Computed values

We ran PBEsol on a neutral Ru vacancy in RuNi6Cu [P4/mmm] (32-atom cell) and found that its mean radial shift ⟨Δr⟩ of the defect's first neighbours (negative if inward) is -0.034 Å and its maximum atomic displacement in the host lattice is 0.034 Å.

When a (100) slab of Mg2LaZn4 [I4/mmm, #139] (6.9 Å thick film) is calculated with r²SCAN (remark: doubtful), the density of states within about 0.2 eV of the Fermi energy is 0.763 states/eV per atom.

When a neutral Ca vacancy (next to 3 Au and 4 Pt) in Ca2PtAu [Amm2] (24-atom cell, from the pure elements) is calculated with LDA (remark: doubtful: it includes the strain energy of another functional's geometry), the E_f is 4.12 eV.

We ran PBEsol on the (100) surface of TiAl8 [I4/mmm] (8.6 Å film) (remark: doubtful) and found that its density of states within about 0.2 eV of the Fermi energy is 0.659 states/eV per atom.

When TiNb2WC2 [Pm] is calculated with r²SCAN+D3(BJ), the density of states within about 0.4 eV of the Fermi energy is 0.451 states/eV per atom.

When a (010) slab of Fr2Na3I5 [C2/m, #12] (7.4 Å thick film) is calculated with PBEsol, the E_surf is 0.18 J/m^2.

When a (110) slab of Au5Cu [P4/mmm, #123] (4.0 Å thick film) is calculated with HISS, the calculated E_gap is 0.00 eV.

When the (110) surface of TiNb2Mo3 [Amm2] (7.8 Å film) is calculated with PBEsol, the E_surf is 2.95 J/m^2.

When a neutral Sn-on-Zn antisite in Rh2ZnSn4 [R-3m] (28-atom cell) is calculated with r²SCAN, the mean radial shift ⟨Δr⟩ of the defect's first neighbours (negative if inward) is 0.058 Å and the maximum atomic displacement in the host lattice is 0.101 Å.

When a (100) slab of SrLaNiO4 [I4mm, #107] (7.6 Å thick film) is calculated with HSE06 (remark: doubtful), the work function is 3.70 eV.

When the (11-20) surface of Na2ThF6 [P-31m] (11.3 Å film) is calculated with HSE06, the CBM depth below vacuum is 1.24 eV.

We ran PBEsol on RuNi [P3m1, #156] and found that its mean atomic volume is 12.1 Å³/atom.